Computed values

* cubic AlIr (Pm-3m), aluminum-site gold (Au<sub>Al</sub>): optB86b-vdW on r2SCAN geometries (remark: not checked against measurements; may not be converged with the cell's size) solution energy of Au relative to bulk Au and bulk Al 2.72 eV
* NbAl3 (I4/mmm), Ag on Al's site, the lowest of the inequivalent sites: RPBE on r2SCAN geometries (remark: not checked against measurements) solution energy of Ag relative to bulk Ag and bulk Al 0.99 eV
* RuAl (Pm-3m), In on Ru's site: r²SCAN (remark: not checked against measurements) solution energy of In relative to bulk In and bulk Ru 0.94 eV
* cubic Nb (Im-3m), fluorine interstitial (F<sub>i</sub>), ground-state configuration, F adjacent to 6 Nb, F<sub>2</sub> gas as the F reservoir: r²SCAN (remark: not checked against measurements) energy of solution ΔE<sub>sol</sub> (ZPE not included) -2.35 eV, E<sub>sol</sub> (with ZPE) -2.32 eV
* hexagonal AlTa<sub>2</sub>C (P6<sub>3</sub>/mmc), germanium interstitial (Ge<sub>i</sub>): PBEsol on r2SCAN geometries (remark: not checked against measurements) solution energy of Ge relative to bulk Ge 2.16 eV
* hexagonal NbN (P-6m2), nitrogen-site indium (In<sub>N</sub>): r²SCAN (remark: not checked against measurements) defect formation energy of dissolved In, chemical potentials set by bulk In and N<sub>2</sub> 12.65 eV
* vitreous MgSiO<sub>3</sub>, one Kr atom, at the minimum-energy site of one simulation cell, centre 2.61 Å from the closest atom of the guest-free glass, closest contact Kr···Mg = 2.64 Å: PBE0-D3(BJ) on r2SCAN+rVV10 geometries (remark: not checked against measurements; a learned potential made the glass; bonds of the glass change) solution energy (relative to the free gas, negative if bound) 0.61 eV
* vitreous Y<sub>2</sub>Si<sub>2</sub>O<sub>7</sub>, one H2O molecule, at the minimum-energy site of one simulation cell, centre 2.37 Å from the closest atom of the guest-free glass, closest contact H···O = 1.75 Å: PBE0-D3(BJ) on r2SCAN+rVV10 geometries (remark: not checked against measurements; a learned potential made the glass; for the intact gas, which may also react with the glass) solution energy (relative to the free gas, negative if bound) -1.09 eV
* tetragonal Ta<sub>4</sub>N<sub>3</sub> (I4/mmm), nitrogen-site bismuth (Bi<sub>N</sub>), ordered-vacancy NaCl-type structure, most stable of the symmetry-inequivalent sites: PBEsol on r2SCAN geometries (remark: not checked against measurements) defect formation energy of dissolved Bi, chemical potentials set by bulk Bi and N<sub>2</sub> 12.12 eV
* hexagonal Ta<sub>5</sub>N<sub>6</sub> (P6<sub>3</sub>/mcm), germanium interstitial (Ge<sub>i</sub>): optB86b-vdW on r2SCAN geometries (remark: not checked against measurements) solution energy of Ge relative to bulk Ge 4.32 eV
* trigonal Ta<sub>2</sub>C (P-3m1), carbon-site antimony (Sb<sub>C</sub>): optB86b-vdW on r2SCAN geometries (remark: not checked against measurements) dissolution energy of Sb with bulk Sb and diamond as reference states 8.65 eV
* tetragonal TaTiN<sub>2</sub> (I4<sub>1</sub>/amd), rhenium interstitial (Re<sub>i</sub>), alloy with an ordered atomic arrangement: PBEsol on r2SCAN geometries (remark: not checked against measurements) solution energy of Re relative to bulk Re 9.51 eV
* cubic AlCo (Pm-3m), argon interstitial (Ar<sub>i</sub>), lowest-energy site, Ar coordinated by 2 Co and 4 Al, relative to Ar gas: RPBE on rescaled r2SCAN geometries (remark: not checked against measurements; run without spin, though r2SCAN would give the crystal moments; the small cell strains the interstitial, raising its energy) energy of solution ΔE<sub>sol</sub> (ZPE not included) 13.21 eV, energy of solution corrected for zero-point vibrations using r2SCAN frequencies 13.28 eV
* Co atom dissolved interstitially in amorphous ZrSiO<sub>4</sub>, charge state q = +1, electron chemical potential at midgap, average over the cells' most stable sites: PBEsol on r2SCAN geometries (remark: not checked against measurements; a learned potential made the glass) solution energy relative to bulk Co 1.45 eV, solution energy relative to a free cobalt atom -4.37 eV
* Nb4N3 (I4/mmm), interstitial Fe: optB86b-vdW on r2SCAN geometries (remark: not checked against measurements) solution energy of Fe relative to bulk Fe 2.89 eV
* MoN (Pnma), Ta on Mo's site: PBEsol on r2SCAN geometries (remark: not checked against measurements; the perfect host can distort, which makes this less sure) solution energy of Ta relative to bulk Ta and bulk Mo -1.07 eV
* TiAlN2 (I41/amd), interstitial Br, most stable site, Br taken from Br2 gas: RPBE on rescaled r2SCAN geometries (remark: not checked against measurements; the small cell strains the interstitial, raising its energy) energy of solution ΔE<sub>sol</sub> (ZPE not included) 9.52 eV, energy of solution corrected for zero-point vibrations using r2SCAN frequencies 9.56 eV
* tetragonal Al<sub>3</sub>Ru<sub>2</sub> (I4/mmm), aluminum-site gold (Au<sub>Al</sub>), lowest-energy inequivalent site: optB86b-vdW on r2SCAN geometries (remark: not checked against measurements) solution energy of Au relative to bulk Au and bulk Al 2.05 eV
* cubic Co (Fm-3m), P–vacancy complex, FM, P coordinated by 12 Co, including the vacancy formation energy, relative to P2 gas: RPBE (remark: not checked against measurements) energy of solution ΔE<sub>sol</sub> (ZPE not included) -1.10 eV, E<sub>sol</sub> (with ZPE) -1.10 eV
* orthorhombic TiSi<sub>2</sub> (Cmcm), silicon-site bismuth (Bi<sub>Si</sub>), lowest-energy inequivalent site, rich limits bounded by the elemental phases or spontaneous vacancy formation, competing compounds not considered: RPBE on r2SCAN geometries (remark: not checked against measurements) dissolution energy of Bi from bulk Bi (Ti-rich) 2.24 eV, dissolution energy of Bi from bulk Bi (Si-rich) 2.93 eV
* orthorhombic IrSi (Pnma), iridium-site chromium (Cr<sub>Ir</sub>): RPBE on r2SCAN geometries (remark: not checked against measurements) solution energy of Cr relative to bulk Cr and bulk Ir 0.96 eV
* low-density a-SiO<sub>2</sub> with one extra Rh atom, charge state q = +1, electron chemical potential at midgap, average over the cells' most stable sites: r²SCAN (remark: not checked against measurements; the glass is a bond-switching model) solution energy relative to bulk Rh 3.74 eV, solution energy relative to a free rhodium atom -1.67 eV
* hexagonal TaN (P-6m2), tantalum-site cadmium (Cd<sub>Ta</sub>): PBEsol on r2SCAN geometries (remark: not checked against measurements; a structure wasn't relaxed in its final electronic state) solution energy of Cd relative to bulk Cd and bulk Ta 5.37 eV
* an extra Ru atom in amorphous Y2O3, charge +1, Fermi level at mid-gap, mean over cells' lowest sites: PBEsol on r2SCAN geometries (remark: not checked against measurements; a learned potential made the glass; the glass settled further in some cells) solution energy relative to bulk Ru 3.01 eV, solution energy relative to a free ruthenium atom -4.76 eV